Calculated properties

DFT (r2SCAN) run on In2Ge [Fm-3m], (110) surface, 4.8 Å film (remark: doubtful) finished: mean distance to the nearest neighbour = 2.880 Å, shortest distance between two atoms = 2.880 Å
DFT (r2SCAN) run on perovskite SrIrO3(0 0 1) surface [Pnma], thickness t = 5.5 Å finished: mean distance to the nearest neighbour = 2.048 Å, distance between the film's outermost nuclei = 5.050 Å, shortest distance between two atoms = 1.863 Å